Calculated properties

Formula; Space group; Method; Result; experiment
cubic HgCd₃Se₄; P4̄3m; DFT-r2SCAN; "band gap's slope at 300 K (by vibrations at a fixed lattice) -0.09 meV/K; band gap's zero point shift (by vibrations at a fixed lattice) -38 meV; band gap's shift at 300 K (by vibrations at a fixed lattice) -53 meV"; -
monoclinic Cu₂ZnSiSeS₃; Cm; DFT-r2SCAN; "band gap's slope at 300 K (by thermal expansion) -0.12 meV/K; band gap's zero point shift (by thermal expansion) -31 meV; band gap's shift at 300 K (by thermal expansion) -51 meV"; -
cubic HgCd₃S₄; P4̄3m; DFT-r2SCAN; "band gap's slope at 300 K (by vibrations at a fixed lattice) -0.20 meV/K; band gap's zero point shift (by vibrations at a fixed lattice) -74 meV; band gap's shift at 300 K (by vibrations at a fixed lattice) -110 meV"; -
tetragonal CdZnTe₂; P4̄m2; DFT-r2SCAN; "band gap's slope at 300 K -0.34 meV/K; band gap's zero point shift -44 meV; band gap's shift at 300 K -122 meV; band gap's change from 0 to 300 K -78 meV; mean electronic permittivity 7.70"; -
CuPt-ordered In₂AsP; R3m; DFT-r2SCAN; "band gap's slope at 300 K (by thermal expansion) -0.07 meV/K; band gap's zero point shift (by thermal expansion) -20 meV; band gap's shift at 300 K (by thermal expansion) -28 meV"; -
orthorhombic SiB₃; Imma; DFT-r2SCAN; "band gap's slope at 300 K (by thermal expansion) 0.05 meV/K; band gap's zero point shift (by thermal expansion) 32 meV; band gap's shift at 300 K (by thermal expansion) 39 meV"; -
CsMgAs; P4/nmm; DFT-r2SCAN; "band gap's slope at 300 K (by vibrations at a fixed lattice) -0.25 meV/K; band gap's zero point shift (by vibrations at a fixed lattice) -73 meV; band gap's shift at 300 K (by vibrations at a fixed lattice) -118 meV"; -
zinc-blende AlAs; F-43m; DFT-r2SCAN; "band gap's slope at 300 K -0.37 meV/K; band gap's zero point shift -74 meV; band gap's shift at 300 K -148 meV; band gap's change from 0 to 300 K -74 meV; mean electronic permittivity 8.20"; electronic permittivity 8.2 (zinc-blende)
cubic ZnO₂; Pa3̄; DFT-r2SCAN; "band gap's slope at 300 K -0.90 meV/K; band gap's zero point shift -933 meV; band gap's shift at 300 K -1053 meV; band gap's change from 0 to 300 K -120 meV; mean electronic permittivity 3.80"; -
Ag2SnGeS4; Pmn21; DFT-r2SCAN; "band gap's slope at 300 K -0.94 meV/K; band gap's zero point shift -135 meV; band gap's shift at 300 K -350 meV; band gap's change from 0 to 300 K -215 meV; mean electronic permittivity 7.90"; -
trigonal Zn₂SeS; P3m1; DFT-r2SCAN; "band gap's slope at 300 K (by thermal expansion) -0.08 meV/K; band gap's zero point shift (by thermal expansion) -19 meV; band gap's shift at 300 K (by thermal expansion) -32 meV"; -
tetragonal Ag₂BeGeS₄; I4̄; DFT-r2SCAN; "band gap's slope at 300 K (by vibrations at a fixed lattice) -0.37 meV/K; band gap's zero point shift (by vibrations at a fixed lattice) -118 meV; band gap's shift at 300 K (by vibrations at a fixed lattice) -176 meV"; -
chalcopyrite ZnGeAs₂; -; DFT-r2SCAN; "band gap's slope at 300 K (by thermal expansion) -0.15 meV/K; band gap's zero point shift (by thermal expansion) -29 meV; band gap's shift at 300 K (by thermal expansion) -56 meV"; -
cubic Th₃P₄; I4̄3d; DFT-r2SCAN; "band gap's slope at 300 K -0.08 meV/K; band gap's zero point shift -32 meV; band gap's shift at 300 K -45 meV; band gap's change from 0 to 300 K -13 meV; mean electronic permittivity 18.70"; -
monoclinic Ga₄SiO₈; C2/m; DFT-r2SCAN; "band gap's slope at 300 K (by vibrations at a fixed lattice) -0.63 meV/K; band gap's zero point shift (by vibrations at a fixed lattice) -607 meV; band gap's shift at 300 K (by vibrations at a fixed lattice) -703 meV"; -
rhombohedral CdCN₂; R3̄m; DFT-r2SCAN; "band gap's slope at 300 K (by thermal expansion) -0.12 meV/K; band gap's zero point shift (by thermal expansion) -24 meV; band gap's shift at 300 K (by thermal expansion) -45 meV"; -
trigonal MgHgS₂; P3m1; DFT-r2SCAN; "band gap's slope at 300 K (by thermal expansion) -0.03 meV/K; band gap's zero point shift (by thermal expansion) -13 meV; band gap's shift at 300 K (by thermal expansion) -14 meV"; -
trigonal CaZn₂As₂; P3̄m1; DFT-r2SCAN; "band gap's slope at 300 K -0.19 meV/K; band gap's zero point shift -47 meV; band gap's shift at 300 K -84 meV; band gap's change from 0 to 300 K -37 meV; mean electronic permittivity 10.80"; -
Ag2CdSnS4; Pmn21; DFT-r2SCAN; "band gap's slope at 300 K (by vibrations at a fixed lattice) -0.10 meV/K; band gap's zero point shift (by vibrations at a fixed lattice) -69 meV; band gap's shift at 300 K (by vibrations at a fixed lattice) -74 meV"; -
rock salt PbTe; -; DFT-r2SCAN; "band gap's slope at 300 K (by vibrations at a fixed lattice) -0.08 meV/K; band gap's zero point shift (by vibrations at a fixed lattice) -20 meV; band gap's shift at 300 K (by vibrations at a fixed lattice) -40 meV"; -
triclinic Hf₇ZrO₁₆; P1; DFT-r2SCAN; "band gap's slope at 300 K (by thermal expansion) -0.05 meV/K; band gap's zero point shift (by thermal expansion) -20 meV; band gap's shift at 300 K (by thermal expansion) -29 meV"; -
PKU-5 (Al4B6O15); -; DFT-r2SCAN; "band gap's slope at 300 K (by vibrations at a fixed lattice) -0.61 meV/K; band gap's zero point shift (by vibrations at a fixed lattice) -957 meV; band gap's shift at 300 K (by vibrations at a fixed lattice) -1039 meV"; -
orthorhombic MgZnO₂; Pmc2₁; DFT-r2SCAN; "band gap's slope at 300 K -0.54 meV/K; band gap's zero point shift -399 meV; band gap's shift at 300 K -487 meV; band gap's change from 0 to 300 K -88 meV; mean electronic permittivity 3.40"; -
zircon-type ScPO₄; -; DFT-r2SCAN; "band gap's slope at 300 K (by thermal expansion) -0.11 meV/K; band gap's zero point shift (by thermal expansion) -48 meV; band gap's shift at 300 K (by thermal expansion) -65 meV"; -